DFT results

La2AgF8 (C2/m)
functional: DFT-PBEsol
N(E) within ~0.4 eV of E_F: 0.245 states/eV per atom
isotropic shear modulus μ (Hill approximation): 18.93 GPa
E_Hill: 48.46 GPa
polycrystalline Poisson's ratio ν (Hill average): 0.280
polycrystalline longitudinal sound velocity: 3.570 km s⁻¹
transverse elastic wave velocity in the polycrystal: 1.974 km s⁻¹

Ni6Ga4AlSi (I4/mmm)
functional: BLYP
N(E) within ~0.4 eV of E_F: 0.388 states/eV per atom

ScNi2Si2 (I4/mmm)
functional: LDA+U
N(E) within ~0.4 eV of E_F: 0.645 states/eV per atom

Co2RhNi3Mg6 (Immm), (001) biaxial strain, ε = +1%
functional: hybrid DFT (HSE06)
N(E) within ~0.4 eV of E_F: 0.363 states/eV per atom
E_strained − E_unstrained: 1.528 meV atom⁻¹
mean biaxial stress (tension positive): 1.926 GPa

Cd2SnSiBi4 (I-4)
functional: DFT (LDA)
N(E) within ~0.4 eV of E_F: 0.172 states/eV per atom
isotropic shear modulus μ (Hill approximation): 16.76 GPa
E_Hill: 44.49 GPa
c11: 58.48 GPa
c12: 35.90 GPa
c13: 35.72 GPa

Ni5AuSn6 (R-3), (0001) biaxial strain, ε = -1.5%
functional: DFT-PBEsol
N(E) within ~0.4 eV of E_F: 0.474 states/eV per atom
E_strained − E_unstrained: 4.574 meV atom⁻¹
mean biaxial stress (tension positive): -2.747 GPa

tungsten mononitride (P63mc)
functional: rVV10
N(E) within ~0.4 eV of E_F: 0.380 states/eV per atom

ordered Si2.5Ge0.5P4 (R-3m)
functional: DFT (r2SCAN)
N(E) within ~0.4 eV of E_F: 0.333 states/eV per atom
maximum zone-centre phonon frequency ω_max of the modelled cell: 446.2 cm-1
mixing enthalpy with respect to Fd-3m Ge3P4 and Fd-3m Si3P4: 15.61 meV atom⁻¹

Sr8RuIr3 (Pm-3m)
functional: HISS
N(E) within ~0.4 eV of E_F: 0.593 states/eV per atom

CoNi2Si3P6 (C2)
functional: vdW-DF2
N(E) within ~0.4 eV of E_F: 0.526 states/eV per atom
mixing enthalpy with respect to P-4m2 NiSiP2 and P-4m2 CoSiP2: 0.886 meV atom⁻¹

Ta2Nb2NiPd (P4mm)
functional: optPBE-vdW
N(E) within ~0.4 eV of E_F: 0.830 states/eV per atom
mixing enthalpy with respect to P4/nmm TaNbPd and P4/nmm TaNbNi: 3.807 meV atom⁻¹

LaHg3Si (Fmm2)
functional: DFT-PBEsol
N(E) within ~0.4 eV of E_F: 0.344 states/eV per atom
maximum zone-centre phonon frequency ω_max of the modelled cell: 323.8 cm-1

SrPt4O8 (R-3m)
functional: DFT (r2SCAN)
N(E) within ~0.4 eV of E_F: 0.668 states/eV per atom

Ge5C (Imm2)
functional: r2SCAN-L
N(E) within ~0.4 eV of E_F: 0.066 states/eV per atom

TiCoSi (P4/nmm)
functional: SCAN
N(E) within ~0.4 eV of E_F: 0.628 states/eV per atom

RuCu2 (Cmcm)
functional: DFT (r2SCAN)
N(E) within ~0.4 eV of E_F: 0.943 states/eV per atom
direction-averaged Drude plasma frequency: 3.955 eV
orientationally averaged ρλ figure of merit: 9.708 10⁻¹⁶ Ω m²

Nb10ReNi (I4/mmm)
functional: r2SCAN+rVV10
N(E) within ~0.4 eV of E_F: 0.922 states/eV per atom

LuSiS (P4/nmm)
functional: vdW-DF-cx
N(E) within ~0.4 eV of E_F: 0.281 states/eV per atom

SnTaGe2 (P3m1)
functional: hybrid DFT (HSE06)
N(E) within ~0.4 eV of E_F: 0.350 states/eV per atom

Ag2CdSe4 (I41/a)
functional: DFT-PBEsol
remark: doubtful: the cell's symmetry or starting geometry may have kept it from a lower structure
N(E) within ~0.4 eV of E_F: 0.360 states/eV per atom

Cu2HgSnS2TeSe (Cm)
functional: r2SCAN+SOC
N(E) within ~0.4 eV of E_F: 0.117 states/eV per atom

TiNi2 (Cmcm)
functional: r2SCAN+rVV10
N(E) within ~0.4 eV of E_F: 0.787 states/eV per atom

ordered Al0.75In0.25Se (Pm-3m)
functional: hybrid DFT (HSE06)
N(E) within ~0.4 eV of E_F: 0.346 states/eV per atom
isotropic shear modulus μ (Hill approximation): 28.89 GPa
E_Hill: 75.11 GPa
maximum zone-centre phonon frequency ω_max of the modelled cell: 184.2 cm-1
mixing enthalpy with respect to Fm-3m InSe and Fm-3m AlSe: 44.00 meV atom⁻¹
polycrystalline Poisson's ratio ν (Hill average): 0.300

Sc3Ir3Rh3Al2Ga (Imm2)
functional: DFT (r2SCAN)
N(E) within ~0.4 eV of E_F: 0.213 states/eV per atom
maximum zone-centre phonon frequency ω_max of the modelled cell: 349.2 cm-1
mixing enthalpy with respect to F-43m ScIrRhGa and F-43m ScIrRhAl: -0.967 meV atom⁻¹

Y2CoNiSe6 (R-3)
functional: TM
N(E) within ~0.4 eV of E_F: 0.473 states/eV per atom

TiO (P-6m2)
functional: hybrid DFT (HSE06)
N(E) within ~0.4 eV of E_F: 0.042 states/eV per atom

Ti2MoC2Si (P-6m2)
functional: DFT (LDA)
N(E) within ~0.4 eV of E_F: 0.422 states/eV per atom

InAl6Sb3As4 (C2/m), under 4 GPa
functional: vdW-DF-cx
N(E) within ~0.4 eV of E_F: 0.357 states/eV per atom

germanium diarsenide (Pa-3)
functional: DFT (LDA)
N(E) within ~0.4 eV of E_F: 0.332 states/eV per atom

Mo5Si (Cmmm)
functional: DFT-PBEsol
N(E) within ~0.4 eV of E_F: 0.784 states/eV per atom
maximum zone-centre phonon frequency ω_max of the modelled cell: 308.3 cm-1

W4SiGe7 (Imm2)
functional: vdW-DF3-opt1
N(E) within ~0.4 eV of E_F: 0.258 states/eV per atom
mixing enthalpy with respect to I4/mmm WSi2 and I4/mmm WGe2: 7.932 meV atom⁻¹

Hf3NbPd8 (Immm)
functional: vdW-DF
N(E) within ~0.4 eV of E_F: 0.511 states/eV per atom